Simulation summary

crystal & case & theory & remark & quadrupole coupling C_Q of ¹⁷O [MHz] \\
\hline
amorphous InGaZnO4 with a low mass density of 4.75 g cm⁻³ & O atom (bonded to 1 In, 1 Ga and 1 Zn at 1.87 to 2.12 Å), non-defective cell, melt-quench realization 4 & HSE06 on r²SCAN geometries & such values missed their lab check; a learned potential made the glass & 5.03 \\